{"formula": "TiSiC₂", "sg": "P3m1", "xc": "PBEsol", "cell volume per atom [A^3/atom]": 11.5}
{"formula": "HfTe2", "sg": "P-3m1", "xc": "PBE+D3(BJ)", "cell volume per atom [A^3/atom]": 28.7}